Simulation summary

We ran r²SCAN on Al3Sc (L12, Cu3Au structure type), Σ5 (210)[001] symmetric tilt GB, Ru on Sc site (segregation site: most compressed Sc, boundary area per solute atom = 1.12 nm²) (remark: not checked against measurements) and found that its solute segregation energy, referenced to a substitutional site in bulk Al3Sc (negative values favour segregation) is -0.73 eV.